DFT results

The band of the rock of CH3 bonded to C (mixed with the wag of CH2 bonded to C and Zn; the 2nd highest in wavenumber of 4 such; one mode per cell) at the reacting site before the step ZnEt* → Zn* + Et* (earlier: ZnEt2 dissociates at its bond to Et) on pristine Ru(0001) (lateral cell size 1.0 nm²) was studied in r2SCAN+rVV10 (remark: such values missed their lab check in r2SCAN+rVV10), where its band position (harmonic approximation) equals 1144 cm⁻¹ and its ν̃_harm with H replaced by ²H equals 945 cm⁻¹. An O atom (bonded to 3 Ga; 3.61 Å from the defect) (the higher in coupling of 2 such) at interstitial H (charge -1; as a hydroxyl; nearest metals Ga at 2.3 Å, Ga at 2.5 Å, Ga at 2.7 Å, Ga at 2.8 Å and Ga at 3.0 Å) in amorphous Ga2O3 was studied in r²SCAN (remark: such values missed their lab check; a learned potential made the glass; metals trap two of the electrons; includes a lasting rearrangement of the glass), where its NQCC C_Q for ¹⁷O equals 5.68 MHz and its η (EFG) equals 0.35. Within HSE, the Al-Si pair (AlZr–SiZr) in monoclinic zirconia (charge 0, spin 1/2, about C1 symmetry, nucleus: Al with 6 O at 1.87 to 2.02 Å, part of the defect, 4.98 Å from the atom with the most spin) (remark: a lower, rearranged state exists) is found to have a ²⁷Al quadrupolar coupling constant of 5.86 MHz, a quadrupole asymmetry parameter of 0.41 and a N↑ − N↓ in the atom's Voronoi cell of 0.000 electrons. Within r2SCAN+rVV10, TiO2 in the rutile structure with Ti partially replaced by Sc and Mo (2 and 1, respectively, in 16 formula units) (minimum-energy configuration among those tried, full stress relaxation, space group 42 (Fmm2)) (remark: not checked against measurements; the rutile cell can't hold a distortion that may lower it; functionals give different space groups) is found to have a VBM O fraction of 0.97, a proportion of the conduction band edge derived from titanium states of 0.44, a proportion of the conduction band edge derived from molybdenum states of 0.39 and a proportion of the conduction band edge derived from oxygen states of 0.16.